Calculated properties

Formula  System  Functional  Remark  Result
the gas-phase protolysis Al(CH3CH(CH3)O)(CH3)F + HF → Al(CH3CH(CH3)O)F2 + CH4  -  PW6B95-D3(BJ)//ωB97X-D3(BJ)  -  enthalpy change of the reaction at 298 K -168.5 kJ/mol
gas-phase CH3OH oxidative addition to the (acac)Cu fragment giving (acac)CuH(CH3O)  acac: acetylacetonate  r²SCAN-D4//ωB97X-D3(BJ)  the same calculation in ωB97M-V missed its lab check on transition metals' reaction enthalpies; a species has a lower, rearranged form  enthalpy change of the reaction at 298 K 19.6 kJ/mol
SiHI2N(CH3)2 + HI → SiI3N(CH3)2 + H2 (gas-phase protonolysis)  -  ωB97M-V//ωB97X-D3(BJ)  -  enthalpy change of the reaction at 298 K -59.6 kJ/mol; Gibbs free energy of reaction at 100 °C and 1 bar -45.5 kJ/mol; Gibbs free energy of reaction at 200 °C and 1 bar -41.6 kJ/mol; Gibbs free energy of reaction at 300 °C and 1 bar -37.8 kJ/mol; Gibbs free energy of reaction at 400 °C and 1 bar -34.2 kJ/mol
the gas-phase ligand exchange AlH(CH3)2 + TiCl4 → AlH(CH3)Cl + Ti(CH3)Cl3  -  ωB97M-V//ωB97X-D3(BJ)  not checked against measurements  enthalpy change of the reaction at 298 K -21.4 kJ/mol; Gibbs free energy of reaction at 100 °C and 1 bar -26.4 kJ/mol; Gibbs free energy of reaction at 200 °C and 1 bar -28.3 kJ/mol; Gibbs free energy of reaction at 300 °C and 1 bar -30.2 kJ/mol; Gibbs free energy of reaction at 400 °C and 1 bar -32.3 kJ/mol
the gas-phase abstraction Ru(cod)(CO)3 + O → Ru(cyclo[CH2CH2CHCHCH2CHCHCH])(CO)3 + OH  cod: 1,5-cyclooctadiene  PW6B95-D3(BJ)//ωB97X-D3(BJ)  the same calculation in ωB97M-V missed its lab check on transition metals' reaction enthalpies  enthalpy change of the reaction at 298 K -83.3 kJ/mol
the gas-phase protolysis WOCl3F + HF → WOCl2F2 + HCl  -  r²SCAN-D4//ωB97X-D3(BJ)  the same calculation in ωB97M-V missed its lab check on transition metals' reaction enthalpies  enthalpy change of the reaction at 298 K -31.3 kJ/mol
bimolecular gas-phase exchange GaF3 + SiH(CH3)3 → GaHF2 + SiF(CH3)3  -  PW6B95-D3(BJ)//ωB97X-D3(BJ)  not checked against measurements  enthalpy change of the reaction at 298 K -102.1 kJ/mol
the gas-phase protolysis PtCl2(CO)2 + PH3 → Pt(PH2)Cl(CO)2 + HCl  -  PBE0-D3(BJ)//ωB97X-D3(BJ)  the same calculation in ωB97M-V missed its lab check on transition metals' reaction enthalpies  enthalpy change of the reaction at 298 K -9.3 kJ/mol
gas-phase protolysis Rh(cod)Cp + HBr → Rh(cod)Br + CpH  cod: 1,5-cyclooctadiene  ωB97M-V//ωB97X-D3(BJ)  this method missed its lab check on transition metals' reaction enthalpies  enthalpy change of the reaction at 298 K 63.0 kJ/mol; Gibbs free energy of reaction at 100 °C and 1 bar 48.1 kJ/mol; Gibbs free energy of reaction at 200 °C and 1 bar 44.2 kJ/mol; Gibbs free energy of reaction at 300 °C and 1 bar 40.5 kJ/mol; Gibbs free energy of reaction at 400 °C and 1 bar 37.0 kJ/mol
bimolecular gas-phase exchange TiHCl3 + AlH3 → TiH2Cl2 + AlH2Cl  -  ωB97M-V//ωB97X-D3(BJ)  not checked against measurements  enthalpy change of the reaction at 298 K 24.9 kJ/mol; Gibbs free energy of reaction at 100 °C and 1 bar 17.6 kJ/mol; Gibbs free energy of reaction at 200 °C and 1 bar 15.3 kJ/mol; Gibbs free energy of reaction at 300 °C and 1 bar 13.0 kJ/mol; Gibbs free energy of reaction at 400 °C and 1 bar 10.7 kJ/mol
bimolecular gas-phase exchange WH3Cl2 + BH3 → WH4Cl + BH2Cl  -  r²SCAN-D4//ωB97X-D3(BJ)  not checked against measurements; strong spin-orbit coupling is left out  enthalpy change of the reaction at 298 K 53.3 kJ/mol
bimolecular gas-phase exchange MoO2F2 + TiCl4 → MoO2ClF + TiCl3F  -  PBE0-D3(BJ)//ωB97X-D3(BJ)  not checked against measurements  enthalpy change of the reaction at 298 K -24.4 kJ/mol
GeH3OCH3 + CH3OH → GeH2(OCH3)2 + H2 (gas-phase protonolysis)  -  PBE0-D3(BJ)//ωB97X-D3(BJ)  -  enthalpy change of the reaction at 298 K -30.3 kJ/mol
bimolecular gas-phase exchange RuH(O)F3 + AlH3 → RuH2(O)F2 + AlH2F  -  PBE0-D3(BJ)//ωB97X-D3(BJ)  not checked against measurements; a species has a lower, rearranged form  enthalpy change of the reaction at 298 K -220.9 kJ/mol
WCl3F2 + HF → WCl2F3 + HCl (gas-phase protonolysis)  -  PBE0-D3(BJ)//ωB97X-D3(BJ)  the same calculation in ωB97M-V missed its lab check on transition metals' reaction enthalpies; strong spin-orbit coupling is left out  enthalpy change of the reaction at 298 K -0.3 kJ/mol
protolysis reaction Ta(CH3)3Cl2(g) + CH3C(O)OH(g) → Ta(CH3C(O)O)(CH3)3Cl(g) + HCl(g)  -  PW6B95-D3(BJ)//ωB97X-D3(BJ)  the same calculation in ωB97M-V missed its lab check on transition metals' reaction enthalpies  enthalpy change of the reaction at 298 K 7.7 kJ/mol
bimolecular gas-phase exchange RhH(CO)4 + Ga(CH3)3 → Rh(CH3)(CO)4 + GaH(CH3)2  -  PBE0-D3(BJ)//ωB97X-D3(BJ)  not checked against measurements  enthalpy change of the reaction at 298 K 63.8 kJ/mol
NbCl5 + PH3 → Nb(PH2)Cl4 + HCl (gas-phase protonolysis)  -  PW6B95-D3(BJ)//ωB97X-D3(BJ)  the same calculation in ωB97M-V missed its lab check on transition metals' reaction enthalpies  enthalpy change of the reaction at 298 K 63.3 kJ/mol
SiH2I2 + CH3SH → SiH2ISCH3 + HI (gas-phase protonolysis)  -  PBE0-D3(BJ)//ωB97X-D3(BJ)  -  enthalpy change of the reaction at 298 K 13.9 kJ/mol
the gas-phase abstraction Al(CH3CH(CH3)O)(CH3)2 + O → Al(CH3CH(CH3)O)(CH2)(CH3) + OH  -  r²SCAN-D4//ωB97X-D3(BJ)  -  enthalpy change of the reaction at 298 K -37.5 kJ/mol
gas-phase ligand exchange BCl3 + Si(CH3)3(N(CH3)2) → BCl2N(CH3)2 + SiCl(CH3)3  -  CCSD(T)//ωB97X-D3(BJ)  not checked against measurements  enthalpy change of the reaction at 298 K -122.9 kJ/mol
Hf(NH2)2I2 + NH3 → Hf(NH2)3I + HI (gas-phase protonolysis)  -  CCSD(T)//ωB97X-D3(BJ)  the same calculation in ωB97M-V missed its lab check on transition metals' reaction enthalpies  enthalpy change of the reaction at 298 K 78.0 kJ/mol
the gas-phase protolysis Hf(N(CH3)2)4 + (CH3)2NNH2 → Hf(CH3N(CH3)NH)(N(CH3)2)3 + HN(CH3)2  -  PBE0-D3(BJ)//ωB97X-D3(BJ)  the same calculation in ωB97M-V missed its lab check on transition metals' reaction enthalpies  enthalpy change of the reaction at 298 K -33.0 kJ/mol
the gas-phase protolysis MoF6 + PH3 → Mo(PH2)F5 + HF  -  CCSD(T)//ωB97X-D3(BJ)  the same calculation in ωB97M-V missed its lab check on transition metals' reaction enthalpies  enthalpy change of the reaction at 298 K 69.5 kJ/mol